DFT results

OH-terminated amorphous SiO2 (4.1 OH nm⁻²), reaction O-[C2H6ClSi]* + MoO2Cl2 → O-MoOCl2(O[C2H6ClSi])* at a full inhibitor layer of dichlorodimethylsilane (bound by SiMe2Cl2 + H* → SiC2H6Cl* + HCl; 2.8 per nm²), less one molecule per cell,, A = 1.45 nm², P = 10 Pa | transition-state theory on optB88-vdW//r2SCAN+rVV10 (remark: not checked against measurements; an unconfirmed saddle; one patch of a glass that a learned potential made; the slab has a lower form; with estimated vibrations) | log10 of the rate constant of the reaction from the adsorbed state in s⁻¹ (400 °C): -1.8
amorphous Si3N4 with 4.3 NH2 and 4.3 NH per nm², reaction N-[C3H7Cl2Si]* + HfCl4 → N-HfCl3* + [C3H7Cl2Si]Cl at a full inhibitor layer of trichloro(propyl)silane (bound by Si(nPr)Cl3 + H* → SiC3H7Cl2* + HCl; 2.6 per nm²), 1.16 nm² cell, gas at 10 Pa | transition-state theory on ωB97M-V//r2SCAN+rVV10 (remark: not checked against measurements; a higher saddle may lie on the way; its edge-sharing tetrahedra may be unusually reactive; one patch of a glass that a learned potential made; the slab has a lower form; with estimated vibrations) | log10 of the rate constant of the reaction from the adsorbed state in s⁻¹ (250 °C): -15.4